Computed values

## GaInKNaF₆ (F4̄3m, No. 216)
PBEsol results
calculated band gap: 3.97 eV

## Ce2NBi (P4/nmm)
r2SCAN results
net magnetic moment: 0.48 μB per atom

## Au₂CsCl₂I (P2₁/m, No. 11)
AM05 results
calculated band gap: 1.09 eV

## Ti2ZrS4Se2 (P3m1), +1% biaxial strain in the (0001) plane
r2SCAN+D3(BJ) results
remark: without LO-TO splitting
highest zone-center phonon frequency: 355 cm⁻¹

## LiSeS₇ (Cm, No. 8)
rVV10 results
volume: 21.9 Å³ per atom

## HfGa₂ZnN₄ (I4̄2m, No. 121)
PBEsol results
elastic constant C33: 252.9 GPa
elastic constant C44: 86.56 GPa
Poisson's ratio (Hill average): 0.327
longitudinal speed of sound in a polycrystal: 5.933 km/s
transverse speed of sound in a polycrystal: 3.011 km/s
elastic Debye temperature: 435.3 K

## Sr₃AsP (Pmmn, No. 59)
r2SCANh+SOC results
calculated smallest direct gap: 1.728 eV

## AuTi₂C (R3̄m, No. 166)
MACE-MPA-0 (machine-learned potential) results
shear modulus (Hill average): 59.72 GPa
Young's modulus (Hill average): 156.9 GPa
elastic constant C11: 224.8 GPa
elastic constant C12: 89.76 GPa
elastic constant C13: 98.82 GPa
elastic constant C33: 240.9 GPa

## Mg₄GeSe₅ (I4/m, No. 87), +1% (001) biaxial strain
PBEsol results
energy relative to the unstrained cell: 1.881 meV/atom
mean in-plane stress, positive in tension: 1.427 GPa

## InSr₂O₃Cl (P4/nmm, No. 129), lattice fixed to that of Ba₂InO₃Cl
r2SCAN results
mean distance to the nearest neighbour: 2.350 Å
mean distance from the Sr site to its first shell of neighbours: 2.564 Å

## MgIn2SeS3 (P1)
SevenNet-0 (machine-learned potential) results
volume: 27.1 Å³ per atom

## V₃TaTi₄C₄ (R3m, No. 160)
PET-OMAD-S (machine-learned potential) results
formation energy: -0.61 eV per atom

## ScBaSiF (P4/nmm, No. 129), +0.75% (100) biaxial strain
SCAN+rVV10 results
calculated smallest direct gap: 0.850 eV

## ThTeF₂ (Pmmn, No. 59), -2.4% [001] uniaxial strain, lateral dimensions fixed
Hartree-Fock results
lowest optical phonon at the zone centre (negative if imaginary): 66.58 cm⁻¹

## Tl3ClBr2 (P-3m1)
WC results
remark: doubtful
hole mass (harmonic mean over directions): 0.460 m_e

## Ga5P2As2Sb (I-4m2), on the lattice of In5P2As2Sb
HSE06 results
calculated band gap: 0.00 eV

## Sn₂Ag₂Ni (P6̄m2, No. 187)
PBEsol+DMFT results
largest lasting moment of a d shell in the paramagnet: 0.040 μB
largest instantaneous moment of a d shell: 0.927 μB
mass enhancement of the quasiparticles: 1.112

## GaNi₂Mo (P4/mmm, No. 123)
MACE-MPA-0 (machine-learned potential) results
bulk modulus: 210 GPa

## SnPb₂GeP₄ (I4̄, No. 82), lattice fixed to that of Cd₂SnGeP₄
r2SCAN results
mean distance to the nearest neighbour: 2.371 Å
mean distance from the Pb site to its 4 nearest neighbours: 2.699 Å

## TaAu₃SeTe₃ (R3m, No. 160)
r2SCAN+D3(BJ) results
formation energy: -0.23 eV per atom

## ScLu₃S₈ (P1, No. 1)
HSE06 results
mean electron effective mass: 0.43 electron masses

## Sn₃ZnPb₂S₆ (C2/m, No. 12)
HSEsol results
calculated smallest direct gap: 0.641 eV
hole mass (harmonic mean over directions): 0.348 m_e

## MnFe (Pm3̄m, No. 221)
PBEsol results
remark: without LO-TO splitting
highest zone-center phonon frequency: 260 cm⁻¹

## SrCuP (P63/mmc)
HSEsol results
lowest optical phonon at the zone centre (negative if imaginary): 101.3 cm⁻¹